PBE run on zirconium titanium cobalt silicide (ZrTi2CoSi4) in Pmm2 finished: density of states within about 0.2 eV of the Fermi level = 0.550 states/eV per atom
r2SCAN run on Ag3Cu4Al3 intermetallic in P3m1, biaxial ε_∥ = +3%, (0001) plane finished: density of states within about 0.2 eV of the Fermi level = 0.236 states/eV per atom, mean in-plane stress, positive in tension = 4.695 GPa
SCAN run on PdNi3SiGe3 in Pm, under uniaxial strain of +3.6% in the [100] direction finished: density of states within about 0.2 eV of the Fermi level = 0.304 states/eV per atom
PBE run on titanium tungsten germanide (TiWGe) in P-62m finished: density of states within about 0.2 eV of the Fermi level = 0.881 states/eV per atom
rSCAN run on tin zinc sulfide (SnZnS2) in P4/mmm (remark: doubtful) finished: density of states within about 0.2 eV of the Fermi level = 0.184 states/eV per atom
LDA run on Cu3Rh intermetallic in R-3m finished: density of states within about 0.2 eV of the Fermi level = 0.690 states/eV per atom, mean Fermi velocity = 4.155 10⁵ m/s
WC run on L12 Ni3Ge (remark: doubtful) finished: density of states within about 0.2 eV of the Fermi level = 0.498 states/eV per atom
PBE run on TaIrCo2 intermetallic in P4/mmm, [110]–[001] shear strain: +2.25% finished: density of states within about 0.2 eV of the Fermi level = 0.823 states/eV per atom, mean Fermi velocity = 2.985 10⁵ m/s, energy relative to the unstrained cell = 3.945 meV/atom, shear stress = 4.270 GPa
AM05 run on ZrTiGe2 in Amm2, -1% biaxial strain in the (001) plane finished: density of states within about 0.2 eV of the Fermi level = 0.404 states/eV per atom
MS2 run on NiCuAl3 intermetallic in P3m1 finished: density of states within about 0.2 eV of the Fermi level = 0.198 states/eV per atom
PBEsol run on tin phosphide (Sn2P) in I41/amd finished: density of states within about 0.2 eV of the Fermi level = 0.378 states/eV per atom
PBEsol run on L11 PtCo in R-3m finished: density of states within about 0.2 eV of the Fermi level = 1.030 states/eV per atom, mean Fermi velocity = 4.026 10⁵ m/s, spin polarisation near the Fermi level = -64.71 %, largest spin moment on one atom = 1.853 μB; vs expt.: PtCo (CuAuI type, P4/mmm): ordered moment = 1.6 μB (for Co, atomically ordered)
PBEsol run on tantalum vanadium selenide (TaVSe5) in Pm finished: density of states within about 0.2 eV of the Fermi level = 0.655 states/eV per atom
PBEsol run on PbSiGe2 in R3m, with the lattice vectors of SnSiGe2 finished: density of states within about 0.2 eV of the Fermi level = 0.128 states/eV per atom
PBEsol run on Hg2Ga intermetallic in P-62m finished: density of states within about 0.2 eV of the Fermi level = 0.361 states/eV per atom
LDA+U run on LaCoO2Te in Pmm2 (remark: doubtful: the average over energy may be far from the value at the Fermi level itself, and can even change the other way) finished: density of states within about 0.2 eV of the Fermi level = 0.444 states/eV per atom